{"compound": "β-Si3N4", "system": "(H_i + Ge_Si) complex", "method": "r²SCAN", "transition level above valence band (+1/-1) [eV]": 2.32}
{"compound": "ordered ZnTe0.5Se0.5", "space_group": "No. 122", "system": "V_Te defect", "method": "DD-RSH-CAM", "transition level above valence band (+2/0) [eV]": 1.36, "transition level below conduction band (+2/0) [eV]": 1.44, "transition level above valence band (0/-2) [eV]": 2.15, "transition level below conduction band (0/-2) [eV]": 0.65}
{"compound": "B1 Bi3 O9 Te1", "space_group": "No. 173", "system": "V_O defect, 6c site (0.21, 0.75, 0.34)", "method": "DD-RSH-CAM", "remark": "further charges may be stable", "transition level above valence band (+2/0) [eV]": 2.37, "transition level below conduction band (+2/0) [eV]": 2.48}
{"compound": "RbYS2", "space_group": "R-3m", "system": "N on S's site", "method": "HSE", "transition level above valence band (0/-1) [eV]": 0.98, "transition level below conduction band (0/-1) [eV]": 2.28}